DFT results

Formula	Symmetry	System	Theory	Remark	DOS within ~0.2 eV of E_F [states/eV per atom]
Ti3V2CN4	R3m	-	RPBE	-	0.493
HfTiB2	Pmc21, orthorhombic	-	LDA	-	0.515
BaNb3O6	R3m, rhombohedral	-	r²SCAN	-	0.316
In2PSb	R3m, rhombohedral	at 2 GPa	r²SCAN	doubtful	0.018